Formula; Symmetry; Case; Theory; Result; observed
MgCdHgSeTe₂; P1; -; HSE06 hybrid DFT; mean nearest-neighbour (NN) distance of magnesium for a coordination number of 4 2.708 angstrom; -
Ga₃Sb₂; P3̄m1; -; DFT (PBEsol); resistivity ρ at 300 K 29.9 μΩ cm; -
RuAgZnSn; F4̄3m; -; HSE06 hybrid DFT; volume 16.2 A^3/atom; -
fcc Ca; Fm3̄m; -1.5% uniaxial strain along [111]; DFT (PBEsol); resistivity ρ at 300 K 10.6 μΩ cm; unstrained Ca (Fm-3m): resistivity 3.6 μΩ cm (273 K)